First-principles data

zircon-type ZrSiO$_4$, Si-site Pt by DFT-r2SCAN -> Bader charge of the Pt atom (defect charge +1) 1.68 e, Bader charge of the Pt atom (defect charge 0) 1.46 e, Bader charge of the Pt atom (defect charge -1) 1.20 e, Bader charge of the Pt atom (defect charge -2) 0.87 e, Bader charge of the Pt atom (defect charge -3) 0.46 e, Bader charge of the Pt atom (defect charge -4) 0.13 e